Computed values

According to DD-r2SCANH, V substituting for Se in AgGaSe2O8 in C2/m (1 in 8) has a calculated widest band gap in the vicinity of the Fermi level of 2.872 eV, a calculated E_gap (HOMO-LUMO) of 1.297 eV, a total spin magnetic moment of the cell of 1 μ_B and a maximum local spin moment of 0.537 μ_B. According to DFT-HSE06, a film with its surfaces parallel to the (11-20) planes of SrAgCu (about 11 Å thick, with Pd for the outermost Ag) has a calculated band-gap energy of 0.0 eV. According to r2SCAN+D4, AgBi2S3F in P21/m, monoclinic has a calculated band-gap energy of 1.0 eV. According to rev-vdW-DF2, the BaRhCu2 (11-20) surface in R-3m, rhombohedral (8.5 Å film) (remark: doubtful: it includes the strain energy of another functional's geometry) has a γ_surf of 1.2 J/m². According to DFT-HSE06, the CoSeS (001) surface in P213, cubic (5.6 Å film) (remark: doubtful: this k-mesh is coarse for a metal) has a CBM depth below vacuum of 4.3 eV. At the DFT-HSE06 level, a neutral Pt vacancy defect in LaPt2Zn2 in P4/mmm, tetragonal (30-atom cell, from the pure elements) (remark: doubtful: it includes the strain energy of another functional's geometry) shows a ΔE_f of 2.5 eV. At the rVV10 level, W3S4Te2 in Cm, monoclinic (remark: without LO-TO splitting) shows a highest optical phonon frequency at Γ of 386 1/cm. At the DFT-PBEsol level, a neutral Cs vacancy defect in Cs2TiSb2 in Ibam, orthorhombic (30-atom cell, from the pure elements) shows a ΔE_f of 1.9 eV. At the AM05 level, the Ba2Pt3 (110) surface in Cmce, orthorhombic (7.3 Å film) shows a N(E) within ~0.2 eV of E_F of 0.496 states/eV per atom. According to MVS, Re incorporated on the Ta sublattice (3-fold site) in Ba5Ta4O15 in P-3m1, trigonal (1 in 4) has a total spin magnetic moment of the cell of 2.011 μ_B and a maximum local spin moment of 1.396 μ_B. At the DFT-r2SCAN level, MgCd2Hg2S5 in I-4m2, tetragonal shows an a-axis lattice constant of 4.152 angstrom and a c-axis length of 29.06 angstrom. According to DFT-r2SCAN, a neutral Sr-on-Cd antisite defect in Sr2CdO3 in Imm2, orthorhombic (30-atom cell, from the pure elements) has a ΔE_f of -3.5 eV.